With r2SCAN, we obtain for an Y_Rh⁰ center (site 1 of 3) in Y6RuRh5 in Cmmm, #65 (36-atom simulation cell) a DOS near E_F (about ±0.4 eV) of 0.431 states/eV per atom.
Calculations on a V_In⁰ center (site 2 of 5) in ordered In2.5Ga0.5N2As in Cm, #8 (24-atom simulation cell) with r2SCAN+SOC yield a DOS near E_F (about ±0.4 eV) of 0.184 states/eV per atom.
Calculations on a Rh_Co⁰ center in RhCo3 in P63/mmc, #194 (24-atom simulation cell) with BEEF-vdW yield a DOS near E_F (about ±0.4 eV) of 1.136 states/eV per atom, a spin polarization near the Fermi level of -27.15 %, a net magnetic moment of the simulation cell (spin only) of 34.45 μB and a highest spin moment of any atom of 1.773 μB.
Calculations on an O_N center (next to 1 In and 3 Zn) in Zn3In2Ge3N8 in Cmm2, #35 (substituted fraction x = 1/16) with HSE06 yield a DOS near E_F (about ±0.4 eV) of 0.065 states/eV per atom.